First-principles data

compound; method; remark; minimum adatom–Ti distance in the ground-state adsorption geometry [angstrom]; perpendicular height over the clean surface's highest atom, in the most favorable site [angstrom]; absolute Hirshfeld spin moment of the adatom at its most stable site [μ_B]
one Ag adatom on the Ti(0001) surface biaxially compressed by 1.5%; PBEsol; the program warned about an electronic state; 2.67; 2.02; 0.02